Simulation summary

La2YTa3O12 (C2/c) was studied in DFT (r2SCAN) (remark: without LO-TO splitting), where its top optical phonon equals 809 cm⁻¹.
potassium cuprate(III) (Pmmm) was studied in hybrid DFT (HSE06), where its calculated band gap equals 2.5 eV.
CdIn<sub>2</sub>Pd<sub>2</sub>Pt (Pmc2<sub>1</sub>) was studied in DFT (r2SCAN), where its volume equals 17 Å³ per atom.
Within r²SCAN+rVV10, C49 titanium disilicide(151) surface (Cmcm) is found to have a work function of 4.4 eV. As measured, TiSi2 (Fddd) has a work function of 4 eV (approximate mid-value of reported values).